- rhombohedral ScLaO2 [R-3m, no. 166]: PBEsol (remark: without LO-TO splitting) highest-frequency Γ mode without LO–TO splitting 604 cm⁻¹
- rhombohedral CrB2 [R-3m, no. 166], fixed MoB2 cell: r2SCAN (remark: without LO-TO splitting) highest-frequency Γ mode without LO–TO splitting 878 cm⁻¹
- rhombohedral Pb4BeSSe4 [R3m, no. 160]: r2SCAN (remark: without LO-TO splitting) highest-frequency Γ mode without LO–TO splitting 385 cm⁻¹
- orthorhombic Be4HgSe4Te [Imm2, no. 44]: PET-OMAD-S (machine-learned potential) (remark: without LO-TO splitting) highest-frequency Γ mode without LO–TO splitting 555 cm⁻¹
- In3Al2Sb2As3 [R3m], -2% uniaxial strain along [1-100]: r2SCAN (remark: without LO-TO splitting) highest-frequency Γ mode without LO–TO splitting 360 cm⁻¹
- rhombohedral Al4CuPt [R-3m, no. 166]: HSE06 (remark: without LO-TO splitting) highest-frequency Γ mode without LO–TO splitting 293 cm⁻¹
- orthorhombic Al3InPAs3 [Pmm2, no. 25]: r²SCAN+D3(BJ)-ATM (remark: without LO-TO splitting) highest-frequency Γ mode without LO–TO splitting 425 cm⁻¹
- tetragonal Pt2Hf2Ca [I4/mmm, no. 139]: HSE06 (remark: without LO-TO splitting) highest-frequency Γ mode without LO–TO splitting 188 cm⁻¹
- orthorhombic Al9Nb2Ti [Fmmm, no. 69]: HSE06 (remark: without LO-TO splitting) highest-frequency Γ mode without LO–TO splitting 386 cm⁻¹
- orthorhombic SrBa2O3 [Immm, no. 71], +3% [010] uniaxial strain: r2SCAN (remark: without LO-TO splitting) highest-frequency Γ mode without LO–TO splitting 340 cm⁻¹
- rhombohedral BiInRb2I6 [R3, no. 146], at a pressure of 1 GPa: LDA (remark: without LO-TO splitting) highest-frequency Γ mode without LO–TO splitting 122 cm⁻¹
- tetragonal AlNi2Pd [P4/mmm, no. 123], -1% [001] uniaxial strain: PET-OMat-S (machine-learned potential) (remark: without LO-TO splitting) highest-frequency Γ mode without LO–TO splitting 302 cm⁻¹
- monoclinic Ga3PtY2 [Cm, no. 8]: PET-OMAD-S (machine-learned potential) (remark: without LO-TO splitting) highest-frequency Γ mode without LO–TO splitting 218 cm⁻¹
- orthorhombic SnAg2BaS4 [I222, no. 23], -2.4% [010] uniaxial strain: r2SCAN (remark: without LO-TO splitting) highest-frequency Γ mode without LO–TO splitting 351 cm⁻¹
- orthorhombic PtTi5 [Cmmm, no. 65]: r2SCAN (remark: without LO-TO splitting) highest-frequency Γ mode without LO–TO splitting 285 cm⁻¹
- HP-Bi2O3 [P31c]: PET-OMat-S+D3(BJ) (machine-learned potential) (remark: without LO-TO splitting) highest-frequency Γ mode without LO–TO splitting 546 cm⁻¹
- orthorhombic Pt5Ti [Cmmm, no. 65]: PBEsol (remark: without LO-TO splitting) highest-frequency Γ mode without LO–TO splitting 234 cm⁻¹
- trigonal Zr2C [P-3m1, no. 164]: PBEsol (remark: without LO-TO splitting) highest-frequency Γ mode without LO–TO splitting 561 cm⁻¹
- rhombohedral NaSbSe2 [R-3m, no. 166], (11-20) biaxial strain, ε = +0.75%: r2SCAN (remark: without LO-TO splitting) highest-frequency Γ mode without LO–TO splitting 191 cm⁻¹
- orthorhombic Cr3Nb [Immm, no. 71], fixed VCr3 cell: MACE-MPA-0 (machine-learned potential) (remark: without LO-TO splitting) highest-frequency Γ mode without LO–TO splitting 374 cm⁻¹
- tetragonal VAsO5 [P4/nmm, no. 129], fixed VPO5 cell: rVV10 (remark: without LO-TO splitting) highest-frequency Γ mode without LO–TO splitting 977 cm⁻¹
- Ga3PAsSb [Cm]: r2SCAN (remark: without LO-TO splitting) highest-frequency Γ mode without LO–TO splitting 353 cm⁻¹
- orthorhombic ordered GaP0.75Sb0.25 [Amm2, no. 38]: PET-OMat-S+D3(BJ) (machine-learned potential) (remark: without LO-TO splitting) highest-frequency Γ mode without LO–TO splitting 355 cm⁻¹
- monoclinic Cd3PClI2 [Pm, no. 6]: PBEsol (remark: without LO-TO splitting) highest-frequency Γ mode without LO–TO splitting 348 cm⁻¹
- orthorhombic VB4 [Immm, no. 71]: PET-OMat-S (machine-learned potential) (remark: without LO-TO splitting) highest-frequency Γ mode without LO–TO splitting 871 cm⁻¹
- orthorhombic PtK2As2 [Cmcm, no. 63], fixed K2PtP2 cell: MACE-MPA-0+D3(BJ) (machine-learned potential) (remark: doubtful: it relaxed to a cell whose proportions differ from the given one's by over 8%; without LO-TO splitting) highest-frequency Γ mode without LO–TO splitting 260 cm⁻¹
- tetragonal SnPt2Ir [P4/mmm, no. 123]: PET-OMat-S (machine-learned potential) (remark: without LO-TO splitting) highest-frequency Γ mode without LO–TO splitting 175 cm⁻¹
- monoclinic Ga2Ag2SeSTe2 [C2, no. 5], (001) in-plane biaxial strain of +1%, no out-of-plane cell relaxation: MACE-MPA-0 (machine-learned potential) (remark: without LO-TO splitting) highest-frequency Γ mode without LO–TO splitting 273 cm⁻¹
- monoclinic Al4O4I3Br [Cm, no. 8]: rVV10 (remark: without LO-TO splitting) highest-frequency Γ mode without LO–TO splitting 645 cm⁻¹
- rhombohedral KB2BiO6 [R-3, no. 148]: r2SCAN (remark: without LO-TO splitting) highest-frequency Γ mode without LO–TO splitting 1219 cm⁻¹
- tetragonal Zn2CaGeSi [I-4m2, no. 119]: SevenNet-0 (machine-learned potential) (remark: without LO-TO splitting) highest-frequency Γ mode without LO–TO splitting 219 cm⁻¹
- rhombohedral ordered Si1.5Ge1.5N4 [R-3m, no. 166]: MACE-MPA-0 (machine-learned potential) (remark: without LO-TO splitting) highest-frequency Γ mode without LO–TO splitting 885 cm⁻¹